compound & symmetry & system & functional & remark & maximum zone-center phonon frequency (no LO-TO splitting) [cm^-1] \\
\hline
HfCr₄In₃ & P4/mmm & - & PET-OMat-S (machine-learned potential) & without LO-TO splitting & 199 \\
Cd₃ZnS₂Te₂ & P3m1 & - & Stillinger-Weber (force field) & without LO-TO splitting & 409 \\
Sc₅Ga₄ & C2/m & - & GGA-PBEsol & without LO-TO splitting & 260 \\
Pd₂CuGa & P4/mmm & (001) biaxial strain, ε = -0.8% & GGA-PBEsol & without LO-TO splitting & 235 \\
PbGeBr₄ & P2/m & - & DFT-LDA & without LO-TO splitting & 178 \\
HfFeAuSi2 & I-4m2 & - & GGA-PBEsol & without LO-TO splitting & 564 \\
Sr₂Ca₂Sb₂S & I4/mmm & - & PET-OMAD-S (machine-learned potential) & without LO-TO splitting & 415 \\
ZrV₂N & P4/nmm & - & HSE12s & without LO-TO splitting & 533 \\
ScTiNO₂ & Imma & - & GGA-PBEsol & without LO-TO splitting & 786 \\
Pt₂B & Pnnm & - & PET-OMat-S (machine-learned potential) & without LO-TO splitting & 595 \\
LaNiGe & P6₃/mmc & - & MACE-MPA-0 (machine-learned potential) & without LO-TO splitting & 208 \\
PbHg₄S₅ & I4/mmm & - & PET-OMat-S (machine-learned potential) & without LO-TO splitting & 236 \\
LiRuC2O6 & R-3 & - & PET-OMat-S (machine-learned potential) & without LO-TO splitting & 1333 \\
SrSc₂HfO₆ & R3̄ & - & GGA-PBEsol & without LO-TO splitting & 712 \\
Ti₄InC₂O & P6̄m2 & - & MACE-MPA-0 (machine-learned potential) & without LO-TO splitting & 519 \\
UNiSb & P63/mmc & - & MACE-MPA-0 (machine-learned potential) & without LO-TO splitting & 147 \\
In₂Ga₂S₅Se & C2 & - & PET-OMat-S+D3(BJ) (machine-learned potential) & without LO-TO splitting & 344 \\
CsCrS₂O₈ & P3̄ & - & MACE-MPA-0 (machine-learned potential) & without LO-TO splitting & 1167 \\
HfMo8 & I4/mmm & - & GGA-PBEsol & without LO-TO splitting & 279 \\
YZn₂Al & Cmcm & - & PET-OMAD-S (machine-learned potential) & without LO-TO splitting & 293 \\
SrPt₂P₂ & I4/mmm & - & GGA-PBEsol & without LO-TO splitting & 308 \\
Pt₄NiCu₅ & C2/m & - & EAM (force field) & without LO-TO splitting & 254 \\
C15 CaPt₂ & - & - & MACE-MPA-0 (machine-learned potential) & without LO-TO splitting & 202 \\
CoPSe (cobalt phosphoselenide) & P2₁/c & - & PET-OMat-S (machine-learned potential) & without LO-TO splitting & 414 \\
YScS & P4/nmm & - & GGA-PBEsol & without LO-TO splitting & 314 \\
C₁₁H₇AuIN & P1̄ & - & rVV10 & without LO-TO splitting & 3110 \\
RbAuF₆ & R3̄m & - & PET-MAD-S 1.6 (machine-learned potential) & without LO-TO splitting & 615 \\
In₃Ga₂AlP₆ & Pm & - & GGA-PBEsol & without LO-TO splitting & 430 \\
PbAl2S4 & I422 & - & PET-MAD-S 1.6 (machine-learned potential) & without LO-TO splitting & 515 \\
PtAg15 & P-6m2 & - & EAM (force field) & without LO-TO splitting & 181 \\
Sc₅SeO₄ & R3̄m & - & MACE-MPA-0 (machine-learned potential) & without LO-TO splitting & 359 \\
ScZn₂SbO₆ & R3 & - & GGA-PBEsol & without LO-TO splitting & 703 \\